r2SCAN meta-GGA run on Zn5NiO6 (C2/m), +3% shear strain between [100] and [010] finished: magnetic moment = 0.17 μB/atom